Calculated properties

- CsScCdCl6 [P312, no. 149]: DFT-r2SCAN (remark: without LO-TO splitting) highest phonon wavenumber at q = 0 (without LO–TO splitting) 309 cm^-1
- Fe6Ir2RhAu3 [C2/m, no. 12]: PET-OMat-S (machine-learned potential) G_H 74.35 GPa, E_VRH 193.3 GPa, highest zone-center phonon frequency of the computed cell 234.4 cm^-1, Fe2RhAu–Fe2IrAu mixing energy (P4/mmm endmembers as reference) -1.922 meV per atom, ν_VRH 0.300, speed of sound (longitudinal, polycrystalline) 4.343 km s⁻¹